Calculated properties

Within transition-state theory on optB88-vdW//r²SCAN+rVV10, the reaction MoO2Cl2 → MoO2Cl* + Cl* at a full inhibitor layer of (dimethylamino)dimethyl(octyl)silane (bound by SiMe2(nOct)(NMe2) → SiC12H28N* + ½ H2; 2.6 per nm²) on pristine Mo(110) (cell footprint 1.54 nm², gas pressure set to 10 Pa) (remark: not checked against measurements; from a constrained structure, not a true saddle; the adsorbed precursor is ionized, so this holds only at about one per cell; the inhibitors move aside, over an unknown barrier; the top may be a constrained point on the way into the layer; with estimated vibrations) is found to have a log10 of the forward rate constant from the adsorbed state (s⁻¹) at 400 °C of -3.4.
The reaction [C4H9S]* + Hf(NEtMe)4 → NEtMe* + [C4H9S]Hf(NEtMe)3 (Hf(NEtMe)4 = tetrakis(ethylmethylamido)hafnium) at a full inhibitor layer of butanethiol (bound by BuSH → C4H9S* + ½ H2; 6.1 per nm²) on bare W(110) (1.48 nm² cell, gas at 10 Pa) was studied in transition-state theory on optB88-vdW//r²SCAN+rVV10 (remark: not checked against measurements; an inhibitor lifts off the surface, over an unknown barrier; from a constrained structure, not a true saddle; with estimated vibrations), where its log10 of the forward rate constant from the adsorbed state (s⁻¹) at 250 °C equals -79.3.
The reaction HfCl4 → HfCl3* + Cl* at a full inhibitor layer of ethanol (bound by EtOH → C2H5O* + ½ H2; 6.7 per nm²), less one molecule per cell, on pristine TiN(100) (cell footprint 1.78 nm², gas pressure set to 10 Pa) was studied in transition-state theory on r²SCAN+rVV10 (remark: not checked against measurements; from a constrained structure, not a true saddle; the rate leaves out the wait in a deeper state, so may be far too fast; the top may be a constrained point on the way into the layer; with estimated vibrations), where its Arrhenius activation energy for reaction from the adsorbed state (250 °C) equals 0.20 eV, its lg(k_rev/s⁻¹), T = 250 °C equals -12.3 and its log10 γ (γ = reaction probability per collision) at 250 °C equals -2.2.
MoOCl4 adsorbed on amorphous HfO2 surface with an OH density of 6.7 nm⁻² (supercell area of 1.19 nm²) was studied in transition-state theory on ωB97M-V//r²SCAN+rVV10 (remark: not checked against measurements; includes a rearrangement of the surface; one patch of a glass that a learned potential made), where its Arrhenius activation energy for molecular desorption (250 °C) equals 2.10 eV, its base-10 logarithm of the rate constant for desorption of the intact molecule in s⁻¹ at 150 °C equals -7.3, its base-10 logarithm of the rate constant for desorption of the intact molecule in s⁻¹ at 250 °C equals -2.5, its base-10 logarithm of the rate constant for desorption of the intact molecule in s⁻¹ at 350 °C equals 0.8 and its base-10 logarithm of the rate constant for desorption of the intact molecule in s⁻¹ at 450 °C equals 3.1.
(cyclopentadienyl)tris(dimethylamido)hafnium adsorbed on a full inhibitor layer of octylphosphonic acid (bound by OctPO3H2 → PC8H18O3* + ½ H2; 5.7 per nm²) on pristine Ru(0001) (cell footprint 1.57 nm², gas pressure set to 10 Pa) was studied in transition-state theory on optB88-vdW//r²SCAN+rVV10 (remark: not checked against measurements; with estimated vibrations), where its log10 θ_mol,eq (fractional, non-reactive) at 250 °C equals -9.5.
Within r²SCAN+rVV10, the reaction O-H* + RuCp2 → O-Ru(C5H5)* + CpH (RuCp2 = bis(cyclopentadienyl)ruthenium) on amorphous InGaZnO4 surface with an OH density of 6.9 nm⁻² (supercell area of 1.16 nm²) (remark: one patch of a glass that a learned potential made; the slab has a lower form) is found to have a dTS(H–C) of the bond formed in the reaction of 1.15 Å, a dTS(Ru–O) of the bond formed in the reaction of 2.84 Å, a dTS(O–H) of the bond cleaved in the reaction of 1.71 Å and a lower bound on the imaginary frequency along the reaction coordinate at the transition state of 279 cm^-1.
The reaction Ru(EtCp)2 → Ru(EtCp)* + EtCp* (Ru(EtCp)2 = bis(ethylcyclopentadienyl)ruthenium) at a full inhibitor layer of (dimethylamino)trimethylsilane (bound by SiMe3(NMe2) → SiC5H14N* + ½ H2; 2.0 per nm²), less one molecule per cell, on pristine Rh(111) (cell footprint 0.99 nm², gas pressure set to 10 Pa) was studied in transition-state theory on rev-vdW-DF2//r²SCAN+rVV10 (remark: not checked against measurements; crowded by its periodic images; from a constrained structure, not a true saddle; its electronic state is in doubt; r2SCAN+rVV10's magnetism here may be an artefact; with estimated vibrations), where its log10 of the forward rate constant from the adsorbed state (s⁻¹) at 250 °C equals 3.0.
The reaction Mn(iPr-amd)2 → C16H33MnN4* + H* (by C-H scission; Mn(iPr-amd)2 = bis(N,N'-diisopropylacetamidinato)manganese) on pristine Cu(111) (supercell area of 1.48 nm²) was studied in r²SCAN+rVV10 (remark: this method missed its lab check on barriers; crowded by its periodic images), where its ETS relative to the separated reactants equals -1.38 eV.
The reaction O-H* + Hf(MeCp)2Me(OMe) → O-Hf(MeCp)2(OMe)* + CH4 (Hf(MeCp)2Me(OMe) = methoxo(methyl)bis(methylcyclopentadienyl)hafnium) on α-cristobalite SiO2(101) slab terminated by single silanols at a coverage of 4.9 nm⁻² (supercell area of 1.63 nm²) was studied in HSE06-D3(BJ)//r²SCAN+rVV10 (remark: r2SCAN+rVV10 missed its lab check on barriers), where its surface reaction barrier starting from the adsorbed state equals 0.95 eV and its ETS relative to the separated reactants equals -0.27 eV.
The reaction Hf(NEtMe)4 → Hf(NEtMe)3* + NEtMe* (Hf(NEtMe)4 = tetrakis(ethylmethylamido)hafnium) on amorphous Al2O3 bearing 7.2 fluorine atoms per square nanometer (cell footprint 2.22 nm², gas pressure set to 10 Pa) was studied in transition-state theory on rev-vdW-DF2//r²SCAN+rVV10 (remark: this method missed its lab check on sticking probabilities; includes a rearrangement of the surface; one patch of a glass that a learned potential made; the slab has a lower form), where its Arrhenius activation energy for reaction from the adsorbed state (250 °C) equals 0.82 eV and its log10 of the forward rate constant from the adsorbed state (s⁻¹) at 250 °C equals 4.7.
Within transition-state theory on rev-vdW-DF2//r²SCAN+rVV10, the reaction C6H11O* + H2 → C6H12O + H* at a full inhibitor layer of 3-hexyne (bound by hexyne + H* → C6H11*; 2.8 per nm²) on wurtzite-structure (B4) CoO(0001) with 5.7 bridging OH per nm², standing in for the native oxide of cobalt (cell footprint 1.40 nm², gas pressure set to 10 Pa) (remark: r2SCAN+rVV10 missed its lab check on layers' densities and losses; this method nearly closes the oxide's gap) is found to have an Arrhenius activation energy for reaction from the adsorbed state (250 °C) of 0.93 eV, a log10 of the forward rate constant from the adsorbed state (s⁻¹) at 250 °C of -0.5, a lg(k_rev/s⁻¹), T = 250 °C of 12.9 and a log10 γ (γ = reaction probability per collision) at 250 °C of -12.0.
The reaction RuCpEt(CO)2 → C9H9O2Ru* + H* (by C-H scission, on the surface's metal atoms; RuCpEt(CO)2 = dicarbonyl(cyclopentadienyl)(ethyl)ruthenium) on bare cubic TaN(100), distorted (1.54 nm² cell) was studied in rev-vdW-DF2//r²SCAN+rVV10 (remark: r2SCAN+rVV10 missed its lab check on barriers; a structure isn't fully relaxed; its electronic state is in doubt; the ideal slab's distortion is peculiar to this cell), where its surface reaction barrier starting from the adsorbed state equals 1.37 eV and its ETS relative to the separated reactants equals -1.16 eV.
Within transition-state theory on optB88-vdW//r²SCAN+rVV10, the reaction WF5* + H2 → WHF4* + HF on disordered RuO2 layer on Ru(0001), with 3.8 OH per nm² (a model of ruthenium's native oxide), carrying the product of WF6 → WF5* + F* (with further changes of bonds) (cell footprint 1.57 nm², gas pressure set to 10 Pa) (remark: not checked against measurements; its electronic state is in doubt; one patch of a glass that a learned potential made; the precursor's own reaction is doubtful) is found to have a log10 of net reaction events per site per second at 150 °C, disregarding competing reactions of -15.5, a log10 of net reaction events per site per second at 250 °C, disregarding competing reactions of -12.0, a log10 of net reaction events per site per second at 350 °C, disregarding competing reactions of -9.7 and a log10 of net reaction events per site per second at 450 °C, disregarding competing reactions of -8.0.